Q: What does TASK on r2SCAN geometries give for β-Ga2O3 (C2/m) with Zr on 8.33% of the Ga sites (3.2×10²¹ cm⁻³) (periodic array of neutral dopants, site beside 6 O, at the undoped r2SCAN lattice, no spin-orbit coupling) (remark: not checked against measurements; dopant states pin the Fermi level, so the carrier count is an estimate)?
A: The Fermi energy referenced to the CBM (RBA, dopant-free host, same electron density) is 1.636 eV and the DOS at the Fermi level in the rigid-band approximation (undoped host, same electron density) is 3.2e+21 per eV per cm³.